Computed values

With r2SCAN meta-GGA, we obtain for tetragonal UBO4 [I41/amd] a crystallographic density D_x of 8.10 g cm⁻³, a decomposition energy (negative if stable) of 71 meV per atom and a cohesion energy of 6.88 eV atom⁻¹. With r2SCAN+rVV10, we obtain for trigonal Zr2N2S [P-3m1] a calculated derivative of the energy gap with respect to ln V of -0.32 eV, a hydrostatic pressure coefficient of E_g of 1.9 meV per GPa and a calculated volume deformation potential of the minimum direct band gap of -0.76 eV.